Q: What does ωB97X-D3(BJ) give for the product complex for the gas-phase ligand-exchange reaction Rh(C₂H₅)Cl₂ + Zn(C₂H₅)₂ → Rh(C₂H₅)₂Cl + Zn(C₂H₅)Cl (singlet) (remark: a ground state's spin is unsure)?
A: The entropy with respect to the infinitely separated reactants (298 K, 1 bar) is -188.2 J/(mol K).

Task: estimate the r2SCAN result for an In atom (bonded to 6 O; 2.67 Å from the defect) at interstitial H (charge +1; as a hydroxyl; nearest metals Ga at 2.4 Å, Zn at 2.4 Å, Zn at 2.6 Å, In at 2.6 Å and In at 2.7 Å) in amorphous InGaZnO_x (In/Ga/Zn molar ratio 3/2/1) (remark: such values missed their lab check, which had only other elements; a learned potential made the glass).
Answer: ¹¹⁵In quadrupolar coupling constant C_Q 256 MHz and electric-field-gradient (EFG) asymmetry η 0.33

Q: What does PBEsol give for the band of the O-H stretch of hydrogen-bonded OH bonded to Si (the lower in wavenumber of 2 such; one mode per cell) at the reacting site after the step O-H* + O-Ru(C5H5)* → (O)2Ru* + CpH (earlier: RuCp2 binds at O-H and loses Cp as CpH) on amorphous SiO2 with 4.1 OH per nm² (1.5 nm² cell) (remark: such values missed their lab check in r2SCAN+rVV10; one small patch, and a learned potential made the glass; the product may have lower forms)?
A: The harmonic vibrational frequency is 3215 cm⁻¹.

Task: estimate the r2SCAN result for an O atom (neighbours Ga at 1.86 Å (which has 4 O), Ga at 1.88 Å (4 O), Zn at 1.95 Å (4 O); 2.94 Å from the defect) at an O vacancy (charge +2; the missing O was bonded to 2 Ga and 1 Zn; nearest metals Ga at 2.3 Å, Ga at 2.5 Å, Ga at 2.6 Å, Zn at 3.1 Å and Ga at 3.4 Å) in amorphous Ga-Zn-O with Ga:Zn = 2:1 (remark: such values missed their lab check; a learned potential made the glass).
Answer: ¹⁷O quadrupolar coupling constant C_Q 5.47 MHz and electric-field-gradient (EFG) asymmetry η 0.38

Task: estimate the HSE06 result for Hᵢ-Ca_Ga in monoclinic Ga₂O₃ (charge +1, spin 1/2, on the Ga site with 6 O at a mean 2.00 Å, about C1 symmetry, nucleus: Ga with 4 O at 1.80 to 1.90 Å, 1.9 Å from the atom with the most spin) (remark: the isotropic part lacks core polarization).
Answer: smallest-magnitude principal value of the ⁶⁹Ga hyperfine tensor -68.4 MHz, gallium-69 hyperfine parameter along the principal axis of second-strongest coupling -73.1 MHz and largest-magnitude principal value of the ⁶⁹Ga hyperfine tensor -75.4 MHz

Task: estimate the r2SCAN result for Ni_Al at the CSL interface between NiAl(110) and wurtzite AlN(0001̄) with N termination of the AlN (substituting for Al 3.0 Å from the interface plane, one antisite atom per 0.93 nm², matched at 8:11 surface cells, rotated by 12.4°, AlN strained by 3.7% and -2.7%) (remark: not checked against measurements; an idealized interface, with no sites tried inside the AlN).
Answer: E_seg vs. substitutional solute in bulk NiAl (E_seg < 0: segregation favored) -0.46 eV

Task: estimate the RPBE//rev-vdW-DF2 result for the reaction SiH2SiH2* → 2 SiH2* on Si-terminated ZrSi2(021) (axes c < a < b) (remark: a much lower path may exist).
Answer: Ea from the adsorbed reactant 1.46 eV

Q: What does ωB97M-V/SMD//B3LYP-D4 give for peracetic acid (PAA) oxidation of the Si–Si bond of the Si model cluster Si(OH)₃–SiH₂F in aqueous solution (3 further explicit waters, etchant at 1 mol/L, multistep oxidation) (remark: this method missed its lab check; a lower path may exist)?
A: The contribution of the gas-phase electronic energy to Δ‡G at T = 25 °C is -8.0 kJ mol⁻¹, the continuum solvation component of the Gibbs free energy barrier at 25 °C is -3.2 kJ mol⁻¹, the zero-point correction to the Gibbs free energy barrier at 25 °C is 10.8 kJ mol⁻¹, the thermal enthalpy correction to ΔG‡ (excluding ZPE) at 25 °C is -4.8 kJ mol⁻¹ and the entropy correction (-TΔS) to the Gibbs activation energy at 25 °C is 64.1 kJ mol⁻¹.

Q: What does r2SCAN give for oxygen-vacancy–fluorine complex near the interface of an amorphous La₂O₃ film on amorphous SiO₂ (0.5 Å into the amorphous La2O3 from interface 1) (remark: one site in one model; a nearby site is lower; a lower state of another sort isn't counted; a lower structure may be missing; not checked against measurements)?
A: The energy gain on capture of a free F atom (positive if bound), Fermi level at the a-La₂O₃ valence band maximum is 6.47 eV.

Task: estimate the LAK with a full core hole on r²SCAN geometries result for an O atom (neighbours Ga at 1.92 Å (which has 4 O), Zn at 1.96 Å (4 O), Zn at 2.07 Å (4 O), Zn at 2.08 Å (4 O); 2.9 Å from the defect) at an O vacancy (charge +2; the missing O was bonded to 2 In and 2 Zn; nearest metals In at 2.4 Å, Zn at 2.4 Å, In at 2.4 Å, Zn at 2.5 Å and Zn at 3.2 Å) in a-InGaZnO₄ (cooling rate 270 K/ps) (remark: such values missed their lab check; a learned potential made the glass).
Answer: O K-edge XANES onset shift (same atom, with defect minus without) 0.29 eV and O K-edge XAS centroid shift vs. the same atom in the defect-free structure -0.19 eV

Task: estimate the PBEsol on HSE06 geometries result for Nᵢ-Ti_Hf in monoclinic HfO₂ (space group P2₁/c) (charge +2, spin 1/2, about C1 symmetry, nucleus: Hf with 7 O at 2.03 to 2.43 Å, 3.23 Å from the atom with the most spin).
Answer: Voronoi atomic spin population ρ 0.012 electrons

Q: What does rev-vdW-DF2//r²SCAN+rVV10 give for the reaction Zr(py)* + pyridine(g) → Zr(py)2* (py = pyridine) at a top Zr atom (originally bonded to 6 F) on amorphous ZrF₄ (1.39 nm² cell) (remark: not checked against measurements; one site of one small amorphous model)?
A: The energy of reaction for ligand uptake is -1.37 eV.